First-principles data

tetragonal CaBe2N2 (100) surface (space group #140), 8.3 Å film by GGA-PBEsol -> E_vac − E_VBM 5.08 eV
trigonal In4NP3 (11-20) surface (space group #156), 6.0 Å film by PBEsol+D3 -> E_vac − E_VBM 5.14 eV
Sr2MgSb2 (space group Cmc21), (100) surface, 7.1 Å film by HISS -> E_vac − E_VBM 4.12 eV
TlSe-type TlInTe2 (space group I4/mcm), (101) surface, 5.4 Å film by HSE -> E_vac − E_VBM 5.26 eV
monoclinic Al2Si2O7 (010) surface (space group #12), 12.2 Å film by vdW-DF3-opt2 -> E_vac − E_VBM 7.63 eV
monoclinic ordered Mg0.2Cd0.8Se0.4Te0.6 (010) surface (space group #8), 4.5 Å film by GGA-PBEsol -> E_vac − E_VBM 5.64 eV
rhombohedral BeHgS2 (11-20) surface (space group #160), 5.6 Å film by DFT-LDA -> E_vac − E_VBM 6.09 eV
Ge3N4, film, in (0001) orientation,, about 8 Å thick by HSEsol -> E_vac − E_VBM 6.82 eV